Computed values

crystal & symmetry & system & theory & remark & result \\
\hline
Mo2WVSe5Te3 & Pm, #6 & under 1.5 GPa pressure & r2SCAN+D3(BJ) & doubtful: the average over energy may be far from the value at the Fermi level itself, and can even change the other way & electronic density of states near the Fermi level (within about 0.4 eV) 0.380 states/eV per atom \\
Sc4WMn5 & P4/mmm, #123 & in the ferromagnetic phase & rVV10 & - & electronic density of states near the Fermi level (within about 0.4 eV) 1.188 states/eV per atom; DOS spin polarization near EF -50.32 %; maximum atom-resolved spin moment 2.053 Bohr magnetons \\
Ag2ZnO4 & Fd-3m & - & v2-sregTM & doubtful: a missing or small moment may come from starting with too little spin, or none & electronic density of states near the Fermi level (within about 0.4 eV) 1.028 states/eV per atom \\
CrTi5ZrN7 & R3m & - & r²SCAN & - & electronic density of states near the Fermi level (within about 0.4 eV) 0.357 states/eV per atom; DOS spin polarization near EF -6.17 %; maximum atom-resolved spin moment 2.497 Bohr magnetons \\
BaPbTiNbO6 & I4/mmm, #139 & under 4.5 GPa pressure & vdW-DF3-opt2 & - & electronic density of states near the Fermi level (within about 0.4 eV) 0.233 states/eV per atom \\
Ni2BiCuIn8 & P422, #89 & - & r²SCAN & - & electronic density of states near the Fermi level (within about 0.4 eV) 0.432 states/eV per atom \\
Ti7Ni6 & R-3m, #166 & under biaxial strain of +0.75% in the (0001) plane & r²SCAN & - & electronic density of states near the Fermi level (within about 0.4 eV) 1.174 states/eV per atom; strain energy 1.425 meV/atom; average in-plane stress (tensile positive) 2.098 GPa \\
C26H12Br4FeO2S12 & C2/c, #15 & (001) plane strained biaxially by +2%, remaining dimensions unchanged & DFT-LDA & - & electronic density of states near the Fermi level (within about 0.4 eV) 0.100 states/eV per atom; DOS spin polarization near EF -34.08 %; maximum atom-resolved spin moment 3.591 Bohr magnetons \\
Cd2InSn & P21/m & - & GGA-PBEsol & - & electronic density of states near the Fermi level (within about 0.4 eV) 0.430 states/eV per atom; highest Gamma-point phonon wavenumber of the calculated cell 133.3 cm^-1 \\
MnGeTe3 & R-3 & spins alternating (0001) planes & r2SCAN+rVV10 & - & electronic density of states near the Fermi level (within about 0.4 eV) 0.491 states/eV per atom; maximum atom-resolved spin moment 3.852 Bohr magnetons \\
δ-Ni2Si & - & uniaxially strained by +1% along [010] & HSE & - & electronic density of states near the Fermi level (within about 0.4 eV) 0.266 states/eV per atom \\
Hf3Pd4Si4 & Immm & - & HSE12s & doubtful: the average over energy may be far from the value at the Fermi level itself, and can even change the other way & electronic density of states near the Fermi level (within about 0.4 eV) 0.240 states/eV per atom \\